{"compound": "clean (0001) surface of ruthenium in comparison with amorphous Al2O3 bearing 7.2 OH per square nanometer", "system": "initial uptake of (1-ethyl-1,4-cyclohexadiene)(ethylbenzene)ruthenium with no inhibitor, partial pressure of the precursor: 10 Pa", "method": "transition-state theory on optB88-vdW//r²SCAN+rVV10 (no better than guessing on published processes)", "remark": "r2SCAN+rVV10 missed its lab check on sticking probabilities; first steps on ideal surfaces, not a film's selectivity; one patch of a glass that a learned potential made; the limits are for a further step that takes 1 s or no time; the slab has a lower form; this approach missed its lab check on selectivity; uptake on Al2O3 may be too low; uptake on Ru(0001) may be too high", "lower limit of log10 of the uptake-rate ratio Ru(0001)/Al2O3 at 150 °C": 0.0, "lower limit of log10 of the uptake-rate ratio Ru(0001)/Al2O3 at 250 °C": 7.8, "lower limit of log10 of the uptake-rate ratio Ru(0001)/Al2O3 at 350 °C": 7.6, "upper end of the range of log10(rate on Ru(0001) / rate on Al2O3) for uptake at 150 °C": 15.1, "upper end of the range of log10(rate on Ru(0001) / rate on Al2O3) for uptake at 250 °C": 16.1, "upper end of the range of log10(rate on Ru(0001) / rate on Al2O3) for uptake at 350 °C": 16.4}